Calculated properties

According to r²SCAN+rVV10, BF3 on the clean bixbyite In2O3(111) surface (molecular adsorption, coverage 0.56 nm⁻²) has a shortest bond from adsorbate F to surface In of 2.19 angstrom, a shortest bond from adsorbate B to surface O of 1.46 angstrom and a largest change in B–F bond distance upon adsorption of 0.234 angstrom.